Simulation summary

Crystal  Symmetry  System  Method  Remark  Substitution energy [eV]
zinc blende cadmium telluride  -  Pd substituting for Cd, 1 out of 16  PET-OMat-S (machine-learned potential)  -  1.4
RbK3Au2P2  Pm, monoclinic  Sr substituting for K (site 2 of 3), 1 out of 12  HSE06  doubtful: it includes the strain energy of another functional's geometry  0.4
Ta4CoP  P4/mcc, tetragonal  As substituting for P, 1 out of 4  PET-OMat-S (machine-learned potential)  -  1.2
Nb3Au2  I4/mmm, tetragonal  Pb substituting for Au, 1 out of 10  SevenNet-l3i5 (machine-learned potential)  -  1.3
Si11C  P-4m2  P substituting for Si (site 4 of 6), 1 in 44  SOGGA  doubtful: it includes the strain energy of another functional's geometry  -0.2
Fe2Co3Ge  P-3m1, trigonal  Cr substituting for Fe (site 2 of 3), 1 out of 12  HSE06  doubtful: it includes the strain energy of another functional's geometry  1.1
Sr2PtNi3Ge4  C222, orthorhombic  Zn substituting for Ni (4-fold site), 1 out of 9  AM05  doubtful: it includes the strain energy of another functional's geometry  0.2
Nb3V8Al  P3m1  W substituting for V (site 2 of 4), 1 in 24  r2SCAN+SOC  doubtful: it includes the strain energy of another functional's geometry  0.1